DFT results

According to r2SCAN+rVV10, β-Ag2MoO4 has a bulk modulus of 92 GPa.
At the DFT-r2SCAN level, tetragonal Lu3NiRh2 in P4/mmm, tetragonal shows a magnetization M of 0.0 μB per atom.
According to DFT-r2SCAN, BiGa(BO3)2 in R-3c has a volume per atom of 11 Å³/atom.
At the r2SCAN+D4 level, a (0001)-oriented 1T-NbS2 surface in P-3m1, trigonal shows a vacuum work function of 5.5 eV.